DFT results

monoclinic GeSi2N4 in #9, under biaxial strain of -3% in the (001) plane / GFN1-xTB (tight binding) / mean atomic volume: 10.5 Å3/atom
orthorhombic manganese platinum telluride (MnPtTe2) in #51, uniaxial strain ∥ [100]: -1% / GGA-PBEsol / mean atomic volume: 20.5 Å3/atom